DFT (r2SCAN) run on cubic MgPtCd(110) surface (space group F-43m) finished: surface energy = 0.91 J/m2
r2SCAN+rVV10 run on CdZn2Se3 (space group Cc), (010) surface finished: surface energy = 0.51 J/m2
DFT (r2SCAN) run on hexagonal In2Hf7N8(0001) surface (space group P-6m2) finished: surface energy = 0.27 J/m2
DFT (r2SCAN) run on Si(CN2)2 (space group P-4n2), (110) surface finished: surface energy = 1.08 J/m2
DFT (r2SCAN) run on tetragonal LiCuBeSnS4(110) surface (space group I-4) (remark: may be polar) finished: surface energy = 0.67 J/m2
DFT (r2SCAN) run on monoclinic HfTi5N5(010) surface (space group C2/m) finished: surface energy = 1.63 J/m2
r2SCAN+rVV10 run on orthorhombic AgCuGaBS4(011) surface (space group P2221) finished: surface energy = 0.58 J/m2
r2SCAN+rVV10 run on rhombohedral ReN2H(01-18) surface (space group R3m) (remark: may be polar) finished: surface energy = 2.01 J/m2